DFT results

Compound; Symmetry; System; Functional; Remark; Result
diamond (111) face with all other surface sites capped by H atoms; -; reaction H(g) + NH2* → NH* + H2(g) (abstraction by a radical) at a surface C atom, neighbouring C site occupied by H, cell area 0.88 nm²; HSE06-D3(BJ)//r2SCAN+rVV10 with a ωB97M-V cluster correction; not checked against measurements; "adsorption energy before reaction (negative if bound) 0.04 eV; reaction energy (from the separated reactants to the separated products) -0.12 eV; reaction energy (from the separated reactants to the adsorbed products, before desorption) -0.19 eV; desorption energy of the gaseous product 0.06 eV"
reaction TiCpCl3* → TiCpCl2* + Cl* on Al-terminated γ-TiAl(110) precovered with 17.5 Al per nm²; -; supercell area of 1.37 nm²; harmonic transition-state theory on optB88-vdW//rev-vdW-DF2; "the same calculation in rev-vdW-DF2 missed its lab check on clean surfaces' barriers; an adsorbed state may be short-lived; may be too fast, as any rise to the separated fragments isn't counted"; "log10 of the forward rate constant in s⁻¹ (200 °C) 11.8; log10 of the forward rate constant in s⁻¹ (300 °C) 12.0; log10 of the forward rate constant in s⁻¹ (400 °C) 12.0"
rutile SnO2; P42/mnm, No. 136; C_O, net spin moment: 1 μB for charge +5, 0 μB for charge +4, metastable defect configuration for charge +5; HISS; "it has rearranged away from the named sites; one charge is never the lowest (negative U); the same atoms are lower as another defect; a lower electronic state was found; an unsure charge correction; such values missed their lab check"; emission width at 0 K (electron capture at charge +5) 0.41 eV
the gas-phase dissociation CoCp(CO)(SMe2)⁺ → CoCp(CO) + Me2S⁺; -; -; ωB97M-V//ωB97X-D3(BJ); "not checked against measurements; the double hybrid and the other functionals disagree"; dissociation energy at 0 K 3.39 eV